First-principles data

individual Cu ad-atom on Cu(111) whose topmost layer has one in four atoms replaced by Mo by PBEsol (remark: not checked against measurements; the added element's arrangement is assumed) => activation energy for adatom hopping along the easiest direction 0.210 eV, exchange-mechanism migration barrier of the adatom at the surface 0.584 eV
single Cu adatom on W(110) covered by one pseudomorphic Ag layer by r2SCAN+rVV10 (remark: not checked against measurements; the clean slab's structure differs between functionals; the added element's arrangement is assumed) => activation energy for adatom hopping along the easiest direction 0.299 eV, exchange-mechanism migration barrier of the adatom at the surface 0.829 eV